Crystal	Symmetry	Functional	Average net Bader charge per Ca atom [e]	Average net Bader charge per Cd atom [e]	Average net Bader charge per Sn atom [e]	Average net Bader charge per Cl atom [e]
CaCdCl₆Sn	P-31c	r2SCAN+rVV10	1.60	1.23	1.40	-0.70